According to harmonic transition-state theory on rev-vdW-DF2, O3* → O2* + O* on Rh(111) precovered with 6.0 O/nm² (1.01 nm² surface supercell) (remark: this method missed its lab check on clean surfaces' barriers) has a log10 of the backward rate constant in s⁻¹ (300 °C, per site at unit coverages) of -4.6 and a log10 of the reaction probability per collision from the gas (300 °C, if the layer doesn't block it) of 0.0. At the harmonic transition-state theory on rev-vdW-DF2 level, the reaction SiHBr2* → SiBr2* + H* on Si-terminated hexagonal MoSi2(10-11) (remark: this method missed its lab check on barriers; no saddle, as the path falls straight to the products) shows a log10 of the backward rate constant in s⁻¹ (300 °C, per site at unit coverages) of 7.2.